DFT results

C GB diffusion, Σ5 (001) twist boundary in fcc Ir / RPBE (remark: the same calculation in r2SCAN missed its lab check) / energy barrier for interstitial carbon migration parallel to [310] 1.12 eV / energy barrier for interstitial carbon migration parallel to [-130] 1.12 eV
C diffusion along the Σ7 (111) twist grain boundary in fcc Cu / PBEsol (remark: the same calculation in r2SCAN missed its lab check) / energy barrier for interstitial carbon migration parallel to [3-2-1] 0.79 eV / energy barrier for interstitial carbon migration parallel to [14-5] 0.79 eV